DFT results

With r²SCAN+rVV10, we obtain for K4Ge(P2S6)2(1 1 -1) (space group C2/c) (top layer S, then a half layer of K, S, S and K) an E_surf of 0.21 J m-2. Calculations on Ca3Cu2O5(1 1 0) (space group Immm) (top layer a half layer of O, then Ca3Cu2O3) with r2SCAN yield an E_surf of 1.10 J m-2. With r2SCAN, we obtain for the (110) surface of La2YSi2 (space group P4/mbm) (ending in half a plane of Y over La) an E_surf of 1.14 J m-2. With r2SCAN, we obtain for the (103) surface of GdFe2Si2 (space group I4/mmm) (ending in Fe over Si) an E_surf of 1.59 J m-2.